{"formula": "Hf2MoSiC4", "sg": "P3m1", "case": "P3m1 ordering, 10% unlike pairs", "xc": "PET-MAD-S 1.6 (machine-learned potential)", "volume [Å³ per atom]": 13.8}
{"formula": "LiTlO", "sg": "Pmmn", "xc": "MACE-MPA-0 (machine-learned potential)", "remark": "doubtful: it relaxed to a cell whose proportions differ from the given one's by over 8%", "shear modulus (Hill average) [GPa]": 13.78, "Young's modulus (Hill average) [GPa]": 35.82, "Poisson's ratio (Hill average)": 0.300, "longitudinal speed of sound in a polycrystal [km/s]": 2.718, "transverse speed of sound in a polycrystal [km/s]": 1.452, "elastic Debye temperature [K]": 180.2}
{"formula": "C12H10Cl2ZnN2O4", "sg": "P-1", "xc": "HSE06+D3(BJ)", "mean electron effective mass [electron masses]": 2.39}
{"formula": "thoreaulite (Ta2SnO6)", "case": "(010) biaxial strain, ε∥ = -4.5%, ε⊥ = 0", "xc": "PBEsol", "remark": "doubtful", "mean electron effective mass [electron masses]": 1.50}